Within GFN1-xTB (tight binding), AlGaPAs (space group Pm) is found to have a volume of 22.2 Å³ per atom.
cubic BaSrZrTiO6 (space group F-43m) was studied in PBE+U, where its volume equals 13.7 Å³ per atom.